Calculated properties

Q: What does DFT-HSE06 give for Cd2 Mn1 Zn4 (I4/mmm) (remark: not the ground state)?
A: The net magnetic moment μ is 0.53 μB/atom.

Task: estimate the DFT-PBEsol result for LuPt2Ni (P4/mmm).
Answer: net magnetic moment μ 0.10 μB/atom

Q: What does PBEsol+SOC give for Au1 Ni9 Si2 (P4/mmm)?
A: The net magnetic moment μ is 0.10 μB/atom.

Task: estimate the MVS result for Gd1 Ge1 Pd1 (P6̄2m).
Answer: net magnetic moment μ 2.40 μB/atom

Task: estimate the SOGGA11 result for Fe1 La1 N1 Sn1 (P4/nmm) (spin-polarized, FM).
Answer: net magnetic moment μ 0.52 μB/atom

Q: What does HSEsol give for Sc3CrHf3N8 (R-3m)?
A: The net magnetic moment μ is 0.19 μB/atom.

Q: What does PBEsol+SOC give for Ba2 Co1 O6 Ru1 (Fm3̄m)?
A: The net magnetic moment μ is 0.53 μB/atom.

Q: What does HISS give for Eu1 Ni4 Sb2 (R3̄m)?
A: The net magnetic moment μ is 1.16 μB/atom.

Task: estimate the DFT (LDA) result for In1 Ni4 (Imma).
Answer: net magnetic moment μ 0.15 μB/atom

Task: estimate the DFT-r2SCAN result for Fe1 Mn5 Pt6 (C2/m) (in the unit cell of Ni₆Mn₅Fe) (remark: doubtful: it relaxed to a cell whose proportions differ from the given one's by over 8%).
Answer: net magnetic moment μ 1.98 μB/atom

Task: estimate the AM05 result for Mn2 Rh3 Sb1 (P3̄m1).
Answer: net magnetic moment μ 1.55 μB/atom

Q: What does mBEEF give for MnAgCuAl (F-43m) (-1% biaxial strain in the (001) plane)?
A: The net magnetic moment μ is 0.99 μB/atom.